DFT results

When a Ca–Mg defect pair (Ca$_{\mathrm{Al}}$–Mg$_{\mathrm{Al}}$) in 2H-aluminum nitride (charge +1, spin 3/2, about Cs symmetry, nucleus: Al with 4 N at 1.86 to 1.91 Å, 3.91 Å from the atom with the most spin, mean of 2 alike) is calculated with DFT-HSE06 (remark: a state with opposed spins is lower; the ground state is unsure), the quadrupole coupling eQVzz/h of ²⁷Al is 6.72 MHz, the field-gradient asymmetry η is 0.57, the net spin on the atom (in its Voronoi cell) is -0.005 electrons, the net s spin on the atom (in its PAW sphere) is -0.003 electrons, the net p spin on the atom (in its PAW sphere) is -0.006 electrons and the net d spin on the atom (in its PAW sphere) is 0.003 electrons.